First-principles data

Within DFT-r2SCAN, Hf4InGaN2 (P-6m2) is found to have a ΔHf of -1.18 eV/atom.